Simulation summary

Calculations on p-type transport in monoclinic MgZn2Te3 in Cc, no. 9 with r2SCAN + spin-orbit coupling yield an absolute Seebeck coefficient S(T = 900 K) at doping level N = 1e+18 cm⁻³ of 639 μV K⁻¹, an absolute Seebeck coefficient S(T = 900 K) at doping level N = 1e+19 cm⁻³ of 441 μV K⁻¹, an absolute Seebeck coefficient S(T = 900 K) at doping level N = 1e+20 cm⁻³ of 249 μV K⁻¹ and an absolute Seebeck coefficient S(T = 900 K) at doping level N = 1e+21 cm⁻³ of 93 μV K⁻¹.